Computed values

compound & space group & case & functional & remark & result \\
\hline
gas-phase ion-pair formation e⁻ + MoCp2Br → MoCpBr⁺ + Cp⁻ + e⁻ & - & - & B2GP-PLYP-D3(BJ)//ωB97X-D3(BJ) & not checked against measurements & reaction threshold energy from thermochemistry at 0 K 8.63 eV \\
oxygen vacancy near the a-Al$_{2}$O$_{3}$/β-Ga$_{2}$O$_{3}$(-201) interface & - & 0.8 Å into the β-Ga2O3 from interface 2, at a site bonded to 3 Ga & TASK & one site in one model; shallow levels aren't counted; includes a wider rearrangement of the stack & stable charge with the Fermi level at the VBM of β-Ga2O3 2 e; stable charge with the Fermi level at the CBM of β-Ga2O3 0.00 e \\
L12 Al3Zr(111) with a flat, clean surface & - & 116 Å² surface cell & PBEsol + Boltzmann transport & the same calculation in r2SCAN missed its lab check on pure metals & 1 − p, with p the Fuchs specularity parameter (0 for specular reflection) 0.514; resistivity size-effect coefficient per surface, Δρ × t, thick-film limit 8.85 μΩ cm nm; surface diffuseness 1 − p of the unrelaxed structure (0 = fully specular) 0.538; (ρ − ρ$_{bulk}$)·d per surface of a thick film in the fully diffuse limit 17.23 μΩ cm nm \\
h-BN & P63/mmc & C on N's site, at the measured lattice, charge 0, spin 1/2, about D3h symmetry, nucleus: N with 3 B at 1.44 to 1.45 Å, 4.35 Å from the atom with the most spin, mean of 3 alike & r2SCAN on HSE06 geometries & in a test radical the isotropic part was over 25% off the all-electron value & ¹⁴N isotropic hyperfine coupling constant 0.60 MHz; b(¹⁴N) in A∥ = a + 2b 0.44 MHz \\
Gd-doped wurtzite Al$_{0.83}$Sc$_{0.17}$N with Gd on 8.33% of cation sites & - & zero stress, single Al$_{36}$Sc$_{8}$Gd$_{4}$N$_{48}$ SQS, lowest-energy unconstrained switching path found, 48 f.u. reversed & PBEsol & not checked against measurements & transition-state energy for polarization switching, relative to the initial polar state 61.3 meV per formula unit \\
vacant O site near the boundary between non-crystalline Al$_{2}$O$_{3}$ and non-crystalline InGa$_{3}$Zn$_{2}$O$_{8}$ & - & 5.2 Å from interface 1 in a-Al$_{2}$O$_{3}$, coordinated by 4 Al, E$_{F}$ at the a-InGa$_{3}$Zn$_{2}$O$_{8}$ VBM, chemical potential referenced to O$_{2}$ molecules & HISS & one site in one model; a lower structure may be missing; not checked against measurements & formation energy (q = +2) -1.71 eV \\
bare TiN (100) substrate & - & F atom (bonded to C, and to Ti of the surface; one of 2 alike) of intact adsorbed hexafluorobutadiene, adsorption density 0.86 nm⁻² & PBEsol ΔSCF on r2SCAN+rVV10 geometries & its lab check passed, but had no case like this; partly dissociated, with a bond stretched by over 18%; at best metastable, as a reacted form is lower & BE(F 1s) relative to the Fermi edge with single-line experimental calibration 685.43 eV \\
N vacancy in a stack of orthorhombic Hf0.5Zr0.5O2 between TiN(111) electrodes with 5.6 more O per nm² & - & electrode side of interface 1, 3.5 Å from the interface, 6 Ti neighbours, 6.3×10¹³ /cm² & HSE06 & one site in one model; run without spin; not checked against measurements & E^f at E$_{F}$ of the metal electrode, vs. N$_{2}$ molecules 2.66 eV \\
Mo on graphene (one adsorbed atom) & - & - & rev-vdW-DF2 & the same calculation in r2SCAN+rVV10 missed its lab check on metal adatoms; functionals disagree on its spin & energy of adsorption from the free atom (negative for stable adsorption) -0.482 eV \\
amorphous SiO$_{2}$ with 4.1 OH/nm² & - & bis(cyclopentadienyl)cobalt adsorbed on a full inhibitor layer of bis(dimethylamino)dimethylsilane (bound by SiMe2(NMe2)2 + H* → SiC4H12N* + C2H7N; 2.1 per nm²), in-plane cell area 1.45 nm² & optB88-vdW//r2SCAN+rVV10 & not checked against measurements; one patch of a glass that a learned potential made; the slab has a lower form & adsorption energy for molecular (undissociated) adsorption, negative if favourable -0.97 eV \\
PtAl2 & Fm-3m & slip by 1/2[1-10] on (110), between atomic planes 2.09 Å apart & r2SCAN & - & Burgers vector magnitude of the slip 4.176 Å \\
clean W(110) surface & - & Mo(CO)6 adsorbed on a full inhibitor layer of pyrrole (bound by pyrrole → C4H4N* + ½ H2; 4.7 per nm²), less one molecule per cell,, in-plane cell area 1.48 nm² & optB88-vdW//r2SCAN+rVV10 & not checked against measurements & adsorption energy for molecular (undissociated) adsorption, negative if favourable -1.00 eV \\